DFT results

- wurtzite AlN [P63mc], H on N's site, charge -1, 1 unpaired electron, H relaxed off the site, like an interstitial beside a vacancy: r2SCAN + T-matrix (remark: not checked against measurements; the defect's scattering is probably a little low; a charged defect's resonance can depend on the cell's size; leaves out scattering by the defect's spin or reorientation; the change in the bonds probably reaches beyond the atoms calculated) lowest resonant phonon-scattering frequency (sharp or broad, from the scattering phase shifts) 3.2 THz
- zincblende BP, Co_i defect, net charge: +1, number of unpaired electrons: 2: r2SCAN + T-matrix (remark: not checked against measurements; leaves out scattering by the defect's spin or reorientation) lowest resonant phonon-scattering frequency (sharp or broad, from the scattering phase shifts) 5.5 THz
- 4H-SiC, Al_C defect, 4H, hexagonal C site, charge state -1: r2SCAN + T-matrix (remark: not checked against measurements; the defect's scattering is probably a little low; a charged defect's resonance can depend on the cell's size) lowest resonant phonon-scattering frequency (sharp or broad, from the scattering phase shifts) 6.0 THz
- MgO [Fm-3m], Zr on Mg's site, charge +2: PBEsol (partly with r2SCAN force constants) + T-matrix (remark: not checked against measurements; the defect's scattering is probably a little low; a charged defect's resonance can depend on the cell's size) lowest resonant phonon-scattering frequency (sharp or broad, from the scattering phase shifts) 5.3 THz